{"compound": "bare Cu(111)", "system": "reaction CoCp(CO)2 → Co(CO)2* + C5H5* (CoCp(CO)2 = dicarbonyl(cyclopentadienyl)cobalt), 0.88 nm² cell, gas at 10 Pa", "method": "transition-state theory on optB88-vdW//r²SCAN+rVV10", "remark": "r2SCAN+rVV10 missed its lab check on sticking probabilities; a lower path may exist; a structure isn't fully relaxed; its electronic state is in doubt; the path was followed in a higher electronic state; the product can fall back, so it assumes a further step that takes 1 s; the saddle may be that of another motion; with estimated vibrations", "log10 of the net rate per site in s⁻¹, ignoring competing reactions (150 °C)": -4.4, "log10 of the net rate per site in s⁻¹, ignoring competing reactions (250 °C)": -6.1, "log10 of the net rate per site in s⁻¹, ignoring competing reactions (350 °C)": -7.2, "log10 of the net rate per site in s⁻¹, ignoring competing reactions (450 °C)": -8.0}
{"compound": "a-HfO2 (6.7 OH/nm²)", "system": "reaction O-[C3H9Si]* + Hf(NO3)4 → O-Hf(NO3)3* + [C3H9Si]NO3 at a full inhibitor layer of (dimethylamino)trimethylsilane (bound by SiMe3(NMe2) + H* → SiC3H9* + C2H7N; 2.5 per nm²), 1.19 nm² cell, gas at 10 Pa", "method": "transition-state theory on HSE06-D3(BJ)//r²SCAN+rVV10", "remark": "not checked against measurements; one patch of a glass that a learned potential made; with estimated vibrations", "log10 of the net rate per site in s⁻¹, ignoring competing reactions (150 °C)": -23.1, "log10 of the net rate per site in s⁻¹, ignoring competing reactions (250 °C)": -19.4, "log10 of the net rate per site in s⁻¹, ignoring competing reactions (350 °C)": -16.9}
{"compound": "(2×2)-O/Ru(0001) with 1/4 ML of O at hcp sites", "system": "reaction HfCl4 → HfCl3* + Cl* at a full inhibitor layer of butanethiol (bound by BuSH → C4H9S* + ½ H2; 5.7 per nm²), less one molecule per cell,, 1.76 nm² cell, gas at 10 Pa", "method": "transition-state theory on rev-vdW-DF2//r²SCAN+rVV10", "remark": "not checked against measurements; from a constrained structure, not a true saddle; the inhibitors move aside, over an unknown barrier; the product can fall back, so it assumes a further step that takes 1 s; the reference layer relaxed to a lower form; the top may be a constrained point on the way into the layer; with estimated vibrations", "log10 of the net rate per site in s⁻¹, ignoring competing reactions (150 °C)": -10.6, "log10 of the net rate per site in s⁻¹, ignoring competing reactions (250 °C)": -11.1, "log10 of the net rate per site in s⁻¹, ignoring competing reactions (350 °C)": -11.4}
{"compound": "non-crystalline Al2O3 with an areal fluorine density of 7.2 atoms nm⁻²", "system": "reaction F* + HfCl4 → Cl* + HfFCl3 at a full inhibitor layer of (dimethylamino)trimethylsilane (bound by SiMe3(NMe2) → SiMe3(NMe2)*; 0.9 per nm²), 1.11 nm² cell, gas at 10 Pa", "method": "transition-state theory on optB88-vdW//r²SCAN+rVV10", "remark": "not checked against measurements; from a constrained structure, not a true saddle; one patch of a glass that a learned potential made; the slab has a lower form; with estimated vibrations", "log10 of the net rate per site in s⁻¹, ignoring competing reactions (150 °C)": 2.1, "log10 of the net rate per site in s⁻¹, ignoring competing reactions (250 °C)": 4.0, "log10 of the net rate per site in s⁻¹, ignoring competing reactions (350 °C)": 3.9}
{"compound": "4H-SiC(0001), with one OH on each top Si atom", "system": "reaction O-H* + Hf(MeCp)2Me(OMe) → O-Hf(MeCp)2(OMe)* + CH4 (Hf(MeCp)2Me(OMe) = methoxo(methyl)bis(methylcyclopentadienyl)hafnium), 0.98 nm² cell, gas at 10 Pa", "method": "transition-state theory on r²SCAN+rVV10", "remark": "this method missed its lab check on sticking probabilities; on the hexagonally stacked one of this polytype's two terraces; the saddle may be that of another motion", "log10 of the net rate per site in s⁻¹, ignoring competing reactions (150 °C)": -10.2, "log10 of the net rate per site in s⁻¹, ignoring competing reactions (250 °C)": -9.1, "log10 of the net rate per site in s⁻¹, ignoring competing reactions (350 °C)": -8.3, "log10 of the net rate per site in s⁻¹, ignoring competing reactions (450 °C)": -7.8}
{"compound": "clean W(110)", "system": "reaction MoO2(acac)2 → MoO(acac)2* + O* (MoO2(acac)2 = bis(acetylacetonato)dioxomolybdenum) at a full inhibitor layer of butanethiol (bound by BuSH → C4H9S* + ½ H2; 6.1 per nm²), less one molecule per cell,, 1.48 nm² cell, gas at 10 Pa", "method": "transition-state theory on r²SCAN+rVV10", "remark": "not checked against measurements; from a constrained structure, not a true saddle; the inhibitors move aside, over an unknown barrier; the product can fall back, so it assumes a further step that takes 1 s; the reference layer relaxed to a lower form; the top may be a constrained point on the way into the layer; with estimated vibrations", "log10 of the net rate per site in s⁻¹, ignoring competing reactions (150 °C)": -31.0, "log10 of the net rate per site in s⁻¹, ignoring competing reactions (250 °C)": -27.3, "log10 of the net rate per site in s⁻¹, ignoring competing reactions (350 °C)": -26.0}
{"compound": "amorphous Si3N4 with 4.3 NH2 and 4.3 NH per nm²", "system": "reaction C11H19O2* + H2O → Hthd + OH* at a full inhibitor layer of 2,2,6,6-tetramethyl-3,5-heptanedione (enol) (bound by Hthd + NH2* → C11H19O2* + NH3; 1.7 per nm²), 1.16 nm² cell, gas at 10 Pa", "method": "transition-state theory on ωB97M-V//r²SCAN+rVV10", "remark": "r2SCAN+rVV10 missed its lab check on layers' densities and losses; crowded by its periodic images; its edge-sharing tetrahedra may be unusually reactive; one patch of a glass that a learned potential made; the slab has a lower form", "log10 of the net rate per site in s⁻¹, ignoring competing reactions (150 °C)": -10.3, "log10 of the net rate per site in s⁻¹, ignoring competing reactions (250 °C)": -8.4, "log10 of the net rate per site in s⁻¹, ignoring competing reactions (350 °C)": -7.2, "log10 of the net rate per site in s⁻¹, ignoring competing reactions (450 °C)": -6.3}
{"compound": "pristine TiN(100)", "system": "reaction ZrCp(NMe2)3 → Zr(C5H5)(NMe2)2* + NMe2* (ZrCp(NMe2)3 = (cyclopentadienyl)tris(dimethylamido)zirconium) at a full inhibitor layer of aniline (bound by aniline → C6H6N* + ½ H2; 4.5 per nm²), 1.78 nm² cell, gas at 10 Pa", "method": "transition-state theory on r²SCAN+rVV10", "remark": "not checked against measurements; from a constrained structure, not a true saddle; its electronic state is in doubt; the final products' energy is unknown; the inhibitors move aside, over an unknown barrier; with estimated vibrations", "log10 of the net rate per site in s⁻¹, ignoring competing reactions (150 °C)": -57.8, "log10 of the net rate per site in s⁻¹, ignoring competing reactions (250 °C)": -48.1, "log10 of the net rate per site in s⁻¹, ignoring competing reactions (350 °C)": -41.5}
{"compound": "pristine NiAl(110)", "system": "reaction [C4H9S]* + MoCl5 → Cl* + [C4H9S]MoCl4 at a full inhibitor layer of butanethiol (bound by BuSH → C4H9S* + ½ H2; 6.5 per nm²), less one molecule per cell,, 0.92 nm² cell, gas at 10 Pa", "method": "transition-state theory on optB88-vdW//r²SCAN+rVV10", "remark": "not checked against measurements; a lower path may exist; each molecule is taken to wait as the bound ion; from a constrained structure, not a true saddle; the adsorbed precursor is ionized, so this holds only at about one per cell; the reference layer relaxed to a lower form; the top may be a constrained point on the way into the layer; with estimated vibrations", "log10 of the net rate per site in s⁻¹, ignoring competing reactions (250 °C)": -6.9, "log10 of the net rate per site in s⁻¹, ignoring competing reactions (400 °C)": -4.4, "log10 of the net rate per site in s⁻¹, ignoring competing reactions (550 °C)": -3.7}
{"compound": "a-SiO2 (4.1 OH/nm²)", "system": "reaction O-[C3H9Si]* + CoCp(CO)2 → O-Co(CO)2* + [C3H9Si]C5H5 (CoCp(CO)2 = dicarbonyl(cyclopentadienyl)cobalt) at a full inhibitor layer of (dimethylamino)trimethylsilane (bound by SiMe3(NMe2) + H* → SiC3H9* + C2H7N; 2.8 per nm²), less one molecule per cell,, 1.45 nm² cell, gas at 10 Pa", "method": "transition-state theory on rev-vdW-DF2//r²SCAN+rVV10", "remark": "not checked against measurements; from a constrained structure, not a true saddle; one patch of a glass that a learned potential made; the final products' energy is unknown; the slab has a lower form; with estimated vibrations", "log10 of the net rate per site in s⁻¹, ignoring competing reactions (150 °C)": -43.4, "log10 of the net rate per site in s⁻¹, ignoring competing reactions (250 °C)": -35.2, "log10 of the net rate per site in s⁻¹, ignoring competing reactions (350 °C)": -29.6}
{"compound": "Si(110), with one H on each top Si atom", "system": "reaction Si-H* + RuO4 → Si-(RuO4·H)*, 1.25 nm² cell, gas at 10 Pa", "method": "transition-state theory on HSE06-D3(BJ)//r²SCAN+rVV10", "remark": "r2SCAN+rVV10 missed its lab check on sticking probabilities; a lower path may exist; a lower, reacted state exists; an electron probably moves on adsorption", "log10 of the net rate per site in s⁻¹, ignoring competing reactions (150 °C)": 3.0, "log10 of the net rate per site in s⁻¹, ignoring competing reactions (250 °C)": 2.6, "log10 of the net rate per site in s⁻¹, ignoring competing reactions (350 °C)": 2.4, "log10 of the net rate per site in s⁻¹, ignoring competing reactions (450 °C)": 2.2}
{"compound": "amorphous RuO2 film on Ru(0001) bearing 3.8 OH/nm² (model of the native oxide on Ru)", "system": "reaction O-[C4H12NSi]* + Hf(NMe2)4 → O-Hf(NMe2)3* + [C4H12NSi]NMe2 (Hf(NMe2)4 = tetrakis(dimethylamido)hafnium) at a full inhibitor layer of bis(dimethylamino)dimethylsilane (bound by SiMe2(NMe2)2 + H* → SiC4H12N* + C2H7N; 1.9 per nm²), 1.57 nm² cell, gas at 10 Pa", "method": "transition-state theory on rev-vdW-DF2//r²SCAN+rVV10", "remark": "not checked against measurements; from a constrained structure, not a true saddle; its electronic state is in doubt; one patch of a glass that a learned potential made; with estimated vibrations", "log10 of the net rate per site in s⁻¹, ignoring competing reactions (150 °C)": -13.7, "log10 of the net rate per site in s⁻¹, ignoring competing reactions (250 °C)": -12.1, "log10 of the net rate per site in s⁻¹, ignoring competing reactions (350 °C)": -11.0}
{"compound": "(0001) facet of wurtzite-type ZnO bearing 5.6 bridging hydroxyl (OH) groups per square nanometer", "system": "reaction Mo(CO)6 → Mo(CO)5* + CO, 1.08 nm² cell, gas at 10 Pa", "method": "transition-state theory on rev-vdW-DF2//r²SCAN+rVV10", "remark": "this method missed its lab check on sticking probabilities; the polar slab has an unscreened field", "log10 of the net rate per site in s⁻¹, ignoring competing reactions (150 °C)": -7.6, "log10 of the net rate per site in s⁻¹, ignoring competing reactions (250 °C)": -6.1, "log10 of the net rate per site in s⁻¹, ignoring competing reactions (350 °C)": -5.1, "log10 of the net rate per site in s⁻¹, ignoring competing reactions (450 °C)": -4.3}
{"compound": "clean Mo(110)", "system": "reaction MoF6 → MoF6* (between the inhibitors) at a full inhibitor layer of trimethoxy(propyl)silane (bound by Si(nPr)(OMe)3 → SiC5H13O2* + CH2O* + ½ H2; 2.0 per nm²), 1.54 nm² cell, gas at 10 Pa", "method": "transition-state theory on optB88-vdW//r²SCAN+rVV10", "remark": "not checked against measurements; from a constrained structure, not a true saddle; other bonds change too; the adsorbed precursor is ionized, so this holds only at about one per cell; the top may be a constrained point on the way into the layer; with estimated vibrations", "log10 of the net rate per site in s⁻¹, ignoring competing reactions (250 °C)": 4.2, "log10 of the net rate per site in s⁻¹, ignoring competing reactions (400 °C)": 4.1, "log10 of the net rate per site in s⁻¹, ignoring competing reactions (550 °C)": 4.1}
{"compound": "Ge(100)-(2×1), with one H on each dimer atom", "system": "reaction PH2(tBu) → PH(tBu)* + H* (PH2(tBu) = (tert-butyl)phosphine), 1.28 nm² cell, gas at 10 Pa", "method": "transition-state theory on r²SCAN+rVV10", "remark": "this method missed its lab check on sticking probabilities; the product can fall back, so it assumes a further step that takes 1 s", "log10 of the net rate per site in s⁻¹, ignoring competing reactions (150 °C)": -9.8, "log10 of the net rate per site in s⁻¹, ignoring competing reactions (250 °C)": -10.3, "log10 of the net rate per site in s⁻¹, ignoring competing reactions (350 °C)": -10.8, "log10 of the net rate per site in s⁻¹, ignoring competing reactions (450 °C)": -11.1}